r2SCAN+rVV10 gives the reaction H2O → OH* + H* (dissociative adsorption) on bare monoclinic HfO2(-111) (1.31 nm² supercell) (remark: charges from the smooth valence density) an effective Bader charge at the TS geometry of the Hf atom taking part in the reaction of 2.68 e and an effective Bader charge at the TS geometry of the H atom taking part in the reaction of 0.65 e.